{"compound": "AlAs", "system": "V migration by the interstitial mechanism, zinc-blende, charge 0, unpaired electrons: 5", "method": "HSE06", "activation energy for 3D migration [eV]": 0.96}
{"compound": "BaRh2Ge2", "space_group": "I4/mmm", "system": "Ge and Rh on each other's sites, charge: 0", "method": "r2SCAN", "antisite pair formation energy (nearby sites) [eV]": 4.42}